DFT results

compound  symmetry  case  theory  remark  result
non-crystalline SiO2 carrying 4.1 OH per nm² of surface  -  N atom (in C8H25MoN4; bonded to 2 C and Mo; one of 3 alike) of reacted Mo(NMe2)4 (turned into C8H25MoN4 (with H from the slab, on O)), adsorbed at an areal density of 0.69/nm²  HSE06 ΔSCF on r2SCAN+rVV10 geometries  not checked against measurements; one small patch, and a learned potential made the glass; the surface is metastable, as it has a lower form; other products may be lower  core-level N 1s binding-energy shift (relative to N bonded to 2 C and Mo in gaseous Mo(NMe2)4) -0.17 eV
GaN  -  magnesium dopant on a gallium site, charge -1, atom: N with 3 Ga at 1.91 Å and 1 Mg at 2.03 Å, 2.0 Å from the defect  PBEsol ΔSCF on r2SCAN geometries  such values missed their lab check  N 1s XPS chemical shift relative to the defect-free host -1.01 eV
clean Ir(111)  -  N atom (in NH2; bonded to 2 H, and to 2 Ir of the surface) of the adsorbed product of the step NH3 → NH2* + H* (NH3 dissociates at a bond to H), adsorbed at an areal density of 0.98/nm²  RPBE ΔSCF on r2SCAN+rVV10 geometries  not checked against measurements; the product may have lower forms  N 1s chemical shift from nitrogen bonded to 3 H in the free NH3 molecule, vacuum-referenced by adding the adsorbate-free surface's work function -1.70 eV
β-Si3N4  P63/m  C on Si's site next to Mg on Si's site, charge -2, atom: N with 1 C at 1.32 Å, 1 Si at 1.72 Å and 1 Mg at 2.02 Å, 1.3 Å from the defect  r2SCAN ΔSCF  such values missed their lab check  nitrogen 1s core-electron binding energy minus its value at the same site in the defect-free lattice -1.06 eV; N 1s core-level binding energy shift relative to the average over N sites in the perfect crystal -0.96 eV; initial-state N 1s binding-energy shift with respect to the corresponding site in the pristine crystal -0.98 eV; final-state contribution to the N 1s core-level shift relative to the same site in the perfect crystal -0.08 eV
Si3N4 on the polar faces of Al0.25Ga0.75N  -  N atom (bonded to 3 Si at 1.76 to 1.82 Å; 3.3 Å from the defect's centre; 1.5 Å into the amorphous Si3N4 from the interface at the N face (000-1) of Al0.25Ga0.75N) at an N vacancy (charge +1; 1.4 Å into the amorphous Si3N4 from the interface at the N face (000-1) of Al0.25Ga0.75N) in a stack  PBEsol ΔSCF on HSE06 geometries  atoms' shifts narrowly missed their lab check; one small model of the interface; atoms move off their sites; includes this model's interface dipole  N 1s CLS vs. the mean BE in the defect-free Al0.25Ga0.75N interior 0.55 eV; initial-state term of the N 1s XPS chemical shift, measured from the mean peak position within the Al0.25Ga0.75N layer of the defect-free model 0.23 eV; final-state contribution to the N 1s binding-energy shift relative to the mean line inside defect-free Al0.25Ga0.75N 0.32 eV
SiO2 on the polar planes of GaN  -  N atom (bonded to 4 Ga at 1.90 to 2.01 Å; 5.2 Å from the defect's centre; 0.7 Å into the GaN from the interface at the N face (000-1) of GaN) at an N vacancy (charge -1; 5.9 Å into the GaN from the interface at the N face (000-1) of GaN) in a stack  HSE06 ΔSCF  atoms' shifts narrowly missed their lab check; one small model of the interface  N 1s CLS vs. the mean BE in the defect-free GaN interior -0.47 eV
non-crystalline HfO2 carrying 6.7 OH per nm² of surface  -  N atom (bonded to 2 C and Sn, and to Hf of the surface) of intact adsorbed Sn(NMe2)4, adsorbed at an areal density of 0.84/nm²  PBEsol ΔSCF on r2SCAN+rVV10 geometries  not checked against measurements; one small patch, and a learned potential made the glass; at best metastable, as a reacted form is lower; a bond of the surface opens  N 1s core-level shift relative to N bonded to 2 C and Sn in gas-phase Sn(NMe2)4 -0.21 eV
(0001)-oriented α-Al2O3 with its surface hydroxylated to 15.3 bridging OH per nm²  -  N atom (bonded to H, and to O of the surface; accepting 2 H bonds from O) of intact adsorbed NH, adsorbed at an areal density of 0.73/nm²  HSE06 ΔSCF on r2SCAN+rVV10 geometries  not checked against measurements; at best metastable, as a reacted form is lower; less sure, as electrons probably drifted into a level that the hole pulls down  N 1s CLS relative to N coordinated to 3 H in an isolated NH3 molecule -3.23 eV
bare (010) surface of NiSi (space group Pnma, b < a and b < c)  -  N atom (bonded to O, and to Si and Ni of the surface) of intact adsorbed NO, adsorbed at an areal density of 0.89/nm²  PBEsol ΔSCF on r2SCAN+rVV10 geometries  not checked against measurements; the thin slab distorts; the surface is metastable, as it has a lower form; at best metastable, as a reacted form is lower  N 1s chemical shift from nitrogen bonded to 3 H in the free NH3 molecule, vacuum-referenced by adding the adsorbate-free surface's work function -2.60 eV
sinoite (Si2N2O)  -  nitrogen–oxygen complex (N_O–O_N), charge 0, atom: N with 2 Si at 1.59 to 1.63 Å, part of the defect  HSE06 ΔSCF on r2SCAN geometries  such values missed their lab check  N 1s XPS chemical shift relative to the defect-free host -2.37 eV
InGaZnO4 (amorphous, bare surface)  -  N atom (in C8H24N4Ta; bonded to 2 C and Ta; N-C 1.45 Å, N-Ta 2.05 Å) of the adsorbed product of the step Ta(NMe2)5 → Ta(NMe2)4* + NMe2*, adsorbed at an areal density of 0.86/nm²  PBEsol ΔSCF on r2SCAN+rVV10 geometries  not checked against measurements; one small patch, and a learned potential made the glass; the product may have lower forms  core-level N 1s binding-energy shift (relative to N bonded to 2 C and Ta in gaseous Ta(NMe2)5, the mean over its unlike such atoms) 0.69 eV
AlN  -  vacancy–hydrogen complex (v_N–H_i), charge -2, atom: N with 4 Al at 1.83 to 1.95 Å, 2.3 Å from the defect  r2SCAN ΔSCF  such values missed their lab check  N 1s XPS chemical shift relative to the defect-free host -1.57 eV; initial-state contribution to the N 1s core-level shift relative to the perfect crystal -1.42 eV; ΔEB(N 1s) due to final-state effects (vs. the pristine host) -0.15 eV
clean Ru(0001)  -  N atom (in C8H24N4Ta; bonded to 2 C and Ta; N-C 1.44 Å, N-Ta 2.07 Å) of reacted Ta(NMe2)5 (split into C8H24N4Ta (on Ru) and C2H6N (on Ru)), adsorbed at an areal density of 0.99/nm²  PBEsol ΔSCF on r2SCAN+rVV10 geometries  not checked against measurements; other products may be lower; the hole is probably overscreened in this small cell; a charge-transfer final state, so the main line may lie higher  N 1s binding energy plus the adsorbate-free surface's work function, minus the mean 1s binding energy of the inequivalent N atoms bonded to 2 C and Ta in gas-phase Ta(NMe2)5 0.28 eV
clean Si(100)-p(2×2) surface with asymmetric dimers  -  N atom (in C2H6N; bonded to 2 C, and to Si of the surface) of reacted Sn(NMe2)4 (split into C6H18N3Sn (on Si) and C2H6N (on Si)), adsorbed at an areal density of 0.85/nm²  r2SCAN ΔSCF on r2SCAN+rVV10 geometries  not checked against measurements; other products may be lower  N 1s core-level shift relative to N bonded to 2 C and Sn in gas-phase Sn(NMe2)4 0.12 eV; initial-state N 1s CLS (ref.: N bonded to 2 C and Sn in gas-phase Sn(NMe2)4) 1.54 eV; final-state (screening) part of the N 1s shift (relative to N bonded to 2 C and Sn in gaseous Sn(NMe2)4) -1.42 eV
Si3N4 on the polar planes of GaN  -  N atom (bonded to 2 Si at 1.64 to 1.66 Å with an angle of 117°; 2.7 Å from the defect's centre; 3.5 Å into the amorphous Si3N4 from the interface at the Ga face (0001) of GaN) at an N vacancy (charge +1; 5.1 Å into the amorphous Si3N4 from the interface at the Ga face (0001) of GaN) in a stack  PBEsol ΔSCF on HSE06 geometries  atoms' shifts narrowly missed their lab check; one small model of the interface; includes a wider rearrangement of the stack; atoms move off their sites; includes this model's interface dipole  N 1s CLS vs. the mean BE in the defect-free GaN interior -1.40 eV; initial-state term of the N 1s XPS chemical shift, measured from the mean peak position within the GaN layer of the defect-free model -1.96 eV; final-state contribution to the N 1s binding-energy shift relative to the mean line inside defect-free GaN 0.56 eV
Al0.25Ga0.75N coherently grown on (0001)-oriented GaN  -  N atom (bonded to 4 Ga at 1.94 to 1.96 Å; 6.2 Å into the GaN from the interface at the N face (000-1) of GaN) in a stack  HSE06 ΔSCF  atoms' shifts narrowly missed their lab check; one small model of the interface; the alloy is an ordered stand-in  core-level shift (CLS) of N 1s from its mean binding energy at interior sites of the GaN 0.00 eV
clean Cu(111)  -  N atom (bonded to H, N and C, and to Cu of the surface) of intact adsorbed MeNHNH2, adsorbed at an areal density of 1.14/nm²  PBEsol ΔSCF on r2SCAN+rVV10 geometries  not checked against measurements  core-level N 1s binding-energy shift (relative to N bonded to H, N and C in gaseous MeNHNH2, after adding the adsorbate-free surface's work function) 0.06 eV
Al2SiO5 on (0001) GaN  -  N atom (bonded to 1 H at 1.02 Å and 3 Ga at 1.94 to 1.96 Å; 1.0 Å into the GaN from the interface at the N face (000-1) of GaN) in a stack  HSE06 ΔSCF  atoms' shifts narrowly missed their lab check; one small model of the interface  core-level shift (CLS) of N 1s from its mean binding energy at interior sites of the GaN 0.92 eV
4H-SiC(0001) with each outermost Si capped by one OH  -  N atom (in C6H18HfN3; bonded to 2 C and Hf; accepting an H bond from O; one of 3 alike) of the adsorbed product of the step O-H* + Hf(NMe2)4 → O-Hf(NMe2)3* + HNMe2, adsorbed at an areal density of 1.02/nm²  HSE06 ΔSCF on r2SCAN+rVV10 geometries  not checked against measurements; an idealized termination; the product may have lower forms  N 1s core-electron binding energy shift (ΔCEBE) relative to N coordinated by 2 C and one Hf in the free TDMAH molecule -0.68 eV
bare TiN(100)  -  N atom (bonded to 2 C and Si) of intact adsorbed SiH(NMe2)3, coverage 0.86 per nm²  r2SCAN ΔSCF on r2SCAN+rVV10 geometries  not checked against measurements; the hole is probably overscreened in this small cell  N 1s binding energy shift with respect to N bound to 2 C and one Si in gaseous tris(dimethylamino)silane after addition of the adsorbate-free substrate's work function -1.58 eV; final-state (screening) part of the N 1s shift (relative to N bonded to 2 C and Si in gaseous SiH(NMe2)3, after adding the adsorbate-free surface's work function) -1.72 eV
stack of HfO2 (monoclinic, (010) orientation) between TiN(001) electrodes with its oxygen content raised by 3.7 atoms/nm²  -  N atom (bonded to 1 N at 1.32 Å and 3 Ti at 1.93 to 2.00 Å; 2.5 Å from the defect's centre; 0.3 Å into the electrode from the electrode's outer plane) at interstitial O (2.3 Å into the electrode from the electrode's outer plane) in a stack  PBEsol ΔSCF on r2SCAN geometries  atoms' shifts narrowly missed their lab check; one small model of the interface; includes a wider rearrangement of the stack; atoms move off their sites  N 1s binding energy shift with respect to the same atom without the defect 0.60 eV; initial-state contribution to the N 1s core-level shift relative to the same atom without the defect 0.28 eV; N 1s ΔBE, final-state part (with defect minus without, same atom) 0.32 eV
pristine RuAl(110)  -  N atom (in C6H18N3Si; bonded to 2 C and Si; N-C 1.42 to 1.46 Å, N-Si 1.81 Å) of reacted SiH(NMe2)3 (split into C6H18N3Si (on Ru) and H (on Ru)), adsorbed at an areal density of 1.00/nm²  RPBE ΔSCF on r2SCAN+rVV10 geometries  not checked against measurements; other products may be lower  N 1s binding energy shift with respect to N bound to 2 C and one Si in gaseous tris(dimethylamino)silane after addition of the adsorbate-free substrate's work function -0.95 eV
hydroxylated monoclinic ZrO2(-111) surface (4.5 bridging OH/nm²)  -  N atom (in C6H18N3O3Zr; bonded to 2 C and Zr) of the adsorbed product of the step O-Zr(NMe2)3* + O3 → O-Zr(NMe2)2(NMeCH2-OOOH)* (earlier: Zr(NMe2)4 binds at O-H and loses NMe2 as HNMe2), adsorbed at an areal density of 0.75/nm²  r2SCAN ΔSCF on r2SCAN+rVV10 geometries  not checked against measurements; the product may have lower forms  core-level shift (CLS) of N 1s relative to N with 2 C and one Zr as bonded neighbours in the isolated Zr(NMe2)4 molecule -0.49 eV; initial-state contribution to the N 1s core-level shift relative to N bonded to 2 C and Zr in gas-phase Zr(NMe2)4 0.42 eV; final-state (screening) part of the N 1s shift (relative to N bonded to 2 C and Zr in gaseous Zr(NMe2)4) -0.91 eV
Al2O3 on Al0.25Ga0.75N(0001)  -  N atom (bonded to 1 Al at 1.91 Å and 3 Ga at 1.94 to 1.97 Å; 3.2 Å from the defect's centre; 6.1 Å into the Al0.25Ga0.75N from the interface at the N face (000-1) of Al0.25Ga0.75N) at an N vacancy (charge +1; 6.1 Å into the Al0.25Ga0.75N from the interface at the N face (000-1) of Al0.25Ga0.75N) in a stack  HSE06 ΔSCF  atoms' shifts narrowly missed their lab check; one small model of the interface; the glass has partly ordered  N 1s CLS vs. the mean BE in the defect-free Al0.25Ga0.75N interior 0.44 eV